Computed values

| Crystal | Case | Theory | Remark | Result |
|---|---|---|---|---|
| CH4 adsorbed on GaN(10-10), with one OH on each top Ga and one H on each top N | coverage 1.01 per nm², intact | RPBE-D3//r2SCAN+rVV10 | not checked against measurements | adsorption energy (negative if bound) -0.20 eV |
| Al(CH<sub>3</sub>)<sub>3</sub> on the (321) surface of molybdenum precovered with 7.2 CH<sub>3</sub> species per nm² | periodic surface cell of 1.11 square nanometres | RPBE//rev-vdW-DF2 | the same calculation in rev-vdW-DF2 missed its lab check on clean surfaces; it may split as it lands; the search may have missed a lower arrangement of the layer | adsorption energy E<sub>ads</sub> (negative = bound) 0.18 eV |
| O<sub>2</sub>(ads) on Ru(0001) (1.9 CH3C5H4/nm² preadsorbed) | periodic surface cell of 1.59 square nanometres | r2SCAN+rVV10//rev-vdW-DF2 | the same calculation in rev-vdW-DF2 missed its lab check on clean surfaces; an adsorbed state may be short-lived | adsorption energy E<sub>ads</sub> (negative = bound) -2.13 eV |